Computed values

AgS2Cl in C2/m by r²SCAN+rVV10 => mean Bader charge (Ag) 0.62 e, mean Bader charge (S) -0.02 e, mean Bader charge (Cl) -0.58 e